Crystal  Space group  Case  Theory  Remark  Result
MnFePt6  P4/mmm  -  revTPSS  doubtful: it includes the strain energy of another functional's geometry  formation energy -0.3 eV atom⁻¹
α-boron  R-3m  uniaxially strained by -1.5% along [1-100]  PBEsol  -  average transverse strain 0.255 %